DFT results

ZnAl2O4 spinel, hole transport
functional: PBEsol on HSE06 bands
drift mobility at 300 K: 16 cm² V⁻¹ s⁻¹
300 K thermoelectric weighted mobility (μW): 350 cm² V⁻¹ s⁻¹
D(300 K): 0.41 cm²/s
τm(300 K): 17 fs
acoustic-mode share of the electrical resistance to the nearest 5 per cent: 20
transport effective mass at 300 K: 2.0 m0

MgB4 (No. 62), hole transport
functional: PBEsol on HSE06 bands
remark: Along at least one direction, the mobility isn't converged
drift mobility at 300 K: 320 cm² V⁻¹ s⁻¹
300 K thermoelectric weighted mobility (μW): 72 cm² V⁻¹ s⁻¹
D(300 K): 8.3 cm²/s
τm(300 K): 51 fs
transport effective mass at 300 K: 0.28 m0
total density-of-states effective mass at 300 K: 0.37 m0

SO3 (No. 14), hole transport
functional: PBEsol on HSE06 bands
remark: At their thermal speed the carriers would travel less than 0.5 nm between collisions, so transport in bands, which the calculation assumes, doesn't hold
drift mobility at 300 K: 2.5 cm² V⁻¹ s⁻¹
300 K thermoelectric weighted mobility (μW): 25 cm² V⁻¹ s⁻¹
D(300 K): 0.065 cm²/s
τm(300 K): 6.8 fs
acoustic-mode share of the electrical resistance to the nearest 5 per cent: 10
transport effective mass at 300 K: 4.7 m0

stannite Cu2ZnGeS4 (I-42m), holes
functional: PBEsol on HSE06 bands with spin–orbit coupling
drift mobility at 300 K: 88 cm² V⁻¹ s⁻¹
300 K thermoelectric weighted mobility (μW): 110 cm² V⁻¹ s⁻¹
D(300 K): 2.3 cm²/s
τm(300 K): 43 fs
acoustic-mode share of the electrical resistance to the nearest 5 per cent: 5
transport effective mass at 300 K: 0.87 m0

Zn2TeSe (No. 115), conduction electrons
functional: PBEsol on HSE06 bands with spin–orbit coupling
300 K charge-carrier drift mobility parallel to the a-axis: 910 cm² V⁻¹ s⁻¹
300 K charge-carrier drift mobility parallel to the c-axis: 960 cm² V⁻¹ s⁻¹

Ga2Te5 (I4/m), holes
functional: PBEsol on HSE06 bands with spin–orbit coupling
remark: The mobility isn't shown to be converged with the carriers' mesh of wavevectors
drift mobility at 300 K: 46 cm² V⁻¹ s⁻¹
300 K thermoelectric weighted mobility (μW): 250 cm² V⁻¹ s⁻¹
D(300 K): 1.2 cm²/s
τm(300 K): 12 fs
transport effective mass at 300 K: 0.47 m0
total density-of-states effective mass at 300 K: 3.1 m0

cuprite (Cu2O), hole transport
functional: PBEsol on HSE06 bands with spin–orbit coupling
drift mobility at 300 K: 210 cm² V⁻¹ s⁻¹
300 K thermoelectric weighted mobility (μW): 160 cm² V⁻¹ s⁻¹
D(300 K): 5.4 cm²/s
τm(300 K): 160 fs
acoustic-mode share of the electrical resistance to the nearest 5 per cent: 5
transport effective mass at 300 K: 1.3 m0

1T-HfS2 (No. 164), conduction electrons
functional: PBEsol on HSE06 bands
remark: The power factor isn't converged with the carriers' mesh of wavevectors
drift mobility at 300 K: 31 cm² V⁻¹ s⁻¹
300 K thermoelectric weighted mobility (μW): 98 cm² V⁻¹ s⁻¹
D(300 K): 0.80 cm²/s
τm(300 K): 12 fs
acoustic-mode share of the electrical resistance to the nearest 5 per cent: 10
transport effective mass at 300 K: 0.65 m0

PbS (No. 62), hole transport
functional: PBEsol on HSE06 bands with spin–orbit coupling
300 K charge-carrier drift mobility parallel to the a-axis: 56 cm² V⁻¹ s⁻¹
drift mobility along the b axis at 300 K: 150 cm² V⁻¹ s⁻¹
300 K charge-carrier drift mobility parallel to the c-axis: 160 cm² V⁻¹ s⁻¹

hexagonal La2O3, hole transport
functional: PBEsol on HSE06 bands with spin–orbit coupling
remark: Along at least one direction, the mobility isn't converged; At their thermal speed the carriers would travel less than 0.5 nm between collisions, so transport in bands, which the calculation assumes, doesn't hold
300 K charge-carrier drift mobility parallel to the a-axis: 1.7 cm² V⁻¹ s⁻¹
300 K charge-carrier drift mobility parallel to the c-axis: 6.4 cm² V⁻¹ s⁻¹

sinoite (Si2ON2), conduction electrons
functional: PBEsol on HSE06 bands
300 K charge-carrier drift mobility parallel to the a-axis: 320 cm² V⁻¹ s⁻¹
drift mobility along the b axis at 300 K: 260 cm² V⁻¹ s⁻¹
300 K charge-carrier drift mobility parallel to the c-axis: 250 cm² V⁻¹ s⁻¹

2H-AgAlO2, conduction electrons
functional: PBEsol on HSE06 bands
300 K charge-carrier drift mobility parallel to the a-axis: 70 cm² V⁻¹ s⁻¹
300 K charge-carrier drift mobility parallel to the c-axis: 210 cm² V⁻¹ s⁻¹